* CoNiAl2 intermetallic (P4/mmm), at the lattice parameters of CoNiZn2: r2SCAN+SOC N(E) within ~0.2 eV of EF 0.247 states/eV per atom, maximum site-projected spin moment 0.951 Bohr magnetons, maximum on-site orbital magnetic moment (absolute value) 0.027 Bohr magnetons
* Al4PAs2Sb (I-42m): r2SCAN meta-GGA (remark: without LO-TO splitting) highest optical phonon frequency at Γ 409 cm^-1
* SrTiNiAs2 (I-4m2): r2SCAN meta-GGA (remark: without LO-TO splitting) highest optical phonon frequency at Γ 316 cm^-1
* calcium yttrium copper silicide CaYCuSi (F-43m): DFT (PBEsol) cell volume per atom 20.8 Å³/atom
* AgCu7 (Fm-3m): MS2 N(E) within ~0.2 eV of EF 0.315 states/eV per atom
* scandium manganese germanide ScMnGe (P-62m): r2SCAN meta-GGA cell volume per atom 17.5 Å³/atom
* ordered Mg0.5Hg0.5S (C2/m): r2SCAN meta-GGA average ε∞ 5.362, long-wavelength refractive index n∞ averaged over polarisation directions 2.316
* MoCu3 intermetallic (Fm-3m): r2SCAN meta-GGA N(E) within ~0.2 eV of EF 0.712 states/eV per atom, average vF 2.825 10⁵ m/s
* ordered Ga0.75Al0.25As (R3m): HSE06 hybrid DFT calculated VBM–CBM gap 1.59 eV [expt.: Ga0.75Al0.25As (alloy, F-43m): band gap 1.81 eV (film, 300 K, direct, reflectivity)]
* ZrInSn2 intermetallic (P4/mmm): r2SCAN meta-GGA product of resistivity and electron mean free path in the ab plane 9.591 10⁻¹⁶ Ω m², ρλ figure of merit for c-axis transport 9.381 10⁻¹⁶ Ω m²
* PdPt3Al8 intermetallic (Pm-3m): r2SCAN meta-GGA bulk modulus B 138 GPa
* magnesium beryllium telluride Mg3BeTe4 (P-43m): r2SCAN meta-GGA average ε∞ 5.434, long-wavelength refractive index n∞ averaged over polarisation directions 2.331, refractive index difference ne − no 0.000